Calculated properties

| formula | symmetry | theory | remark | magnetic moment [μB per atom] |
|---|---|---|---|---|
| rhombohedral Be₃SiW₂ | R3̄m | r2SCAN | - | 0.00 |
| rhombohedral La₂Ru₃Ta | R3̄m | r2SCAN+rVV10 | the magnetic order is undecided | 0.09 |
| Li2PbTeO6 | C2 | r2SCAN+rVV10 | - | 0.00 |
| HgCdO2 | P4122 | HSE06 | - | 0.00 |